According to DFT (r2SCAN), an ordered alloy with As on 1 of 16 Ru sites in Ru (space group P63/mmc) (neutral Ru15As cell of symmetry P-6m2, in tension along [0001], other stresses relaxed) (remark: run without spin, though a magnetic state lies lower at the highest stress) has a lateral strain in the [21̄1̄0] direction at 11.1% elongation of -2.1 %, a lateral strain in the [21̄1̄0] direction at 12.5% elongation of -2.4 % and a lateral strain in the [21̄1̄0] direction at 15% elongation of -2.8 %.